[RPA@r²SCAN] ζ-V4C3: energy difference ΔE with respect to the Cmmm phase = 0.82 meV atom⁻¹
[PET-MAD-S 1.6 (machine-learned potential)] Al1 V1 [Cmcm]: energy difference ΔE with respect to the Cmmm phase = 80.92 meV atom⁻¹
[PET-OMAD-S (machine-learned potential)] VW [P21/m]: energy difference ΔE with respect to the Cmmm phase = -0.60 meV atom⁻¹